Calculated properties

At the r2SCAN level, VMn3Rh4 (Pmmm) shows an interband ε2 (0.5 eV) of 58, an interband ε2 (0.75 eV) of 44, an interband ε2 (1 eV) of 40, an interband ε2 (1.25 eV) of 45, an interband ε2 (1.5 eV) of 44 and an interband ε2 (2 eV) of 28.